Calculated properties

At the r²SCAN level, V6NiPt3 [Amm2] (remark: doubtful: a label or description may not fit the structure that was computed) shows an excess enthalpy over a mechanical mixture of I4/mmm V₃Ni₂ and I4/mmm V₃Pt₂ of -2.266 meV per atom.
At the GGA-PBEsol level, intermetallic V₃NiPt [#63] (remark: doubtful: the cell and its end members may not have kept one structure) shows an excess enthalpy over a mechanical mixture of I4/mmm V₃Ni₂ and I4/mmm V₃Pt₂ of -21.91 meV per atom.